Formula  Case  Theory  Remark  +6/+2 CTL referenced to the VBM of amorphous In2O3 [eV]
O vacancy with 2 N in place of 2 O beside it near the interface of amorphous HfO2 on amorphous In2O3  distance from interface 1 into the amorphous HfO2: 2.0 Å  HSE06  one site in one model; the defect moves or rebonds away from this site; a nearby site is lower; a lower state of another sort isn't counted; an unsure charge correction; this method missed its lab check  1.96